lanthanum metaborate [P2₁, no. 4] / MPB, on r²SCAN with the gap of HSE06 / lower wavelength bound of a waveguide's anomalous-dispersion regime: 482 nm
Pt₃Zn₂Ga [Pmmm, no. 47], (311) face / r²SCAN+rVV10 / WF: 5.04 eV
Cu₂TiTe₃ [Pmmn, no. 59], temperature: 300 / Boltzmann equation in r²SCAN+rVV10 / isotropic average of the lattice thermal conductivity tensor at 300 K (Boltzmann transport, r2SCAN meta-GGA): 1.72 W/m-K / smallest principal value of the lattice thermal conductivity tensor at 300 K from the Boltzmann transport equation with r²SCAN: 0.58 W/m-K / ratio of κ_L in the most conductive direction to that in the least conductive at 300 K (Boltzmann transport, r²SCAN): 4.62 / average phonon linewidth-to-frequency ratio at 300 K from the Boltzmann transport equation with r2SCAN: 2.33 % / off-diagonal fraction κ_OD/κ_L at 300 K (BTE, r2SCAN): 4.35 %
Ga₃AlGeTe₄ [P1, no. 1] / HSE06, on the structure from r²SCANh / ε_∞ (HSE06): 9.33
Cs₂RbBiTe₃ [P2₁3, no. 198] / r²SCAN+rVV10 / density ρ: 4.75 g/cm^3 / E_compound − E_competing phases: 19 meV atom⁻¹ / cohesion energy: 2.73 eV atom⁻¹
V₃CoBe₃B₂ [P6̄2m, no. 189], spin-orbit: if heavy / r²SCAN with the coupling to phonons / r2SCAN electronic specific heat coefficient γ, including any spin-orbit correction: 18.71 mJ/(mol K²)
LaZn₂ [Imma, no. 74] / isotropic Eliashberg theory in r²SCAN / isotropic Eliashberg T_c (r2SCAN): 6.1 K
ordered WSe₁.₅S₀.₅ [P6₃/mmc, no. 194] / r²SCAN+rVV10 / G: 39 GPa / elastic modulus (E): 93 GPa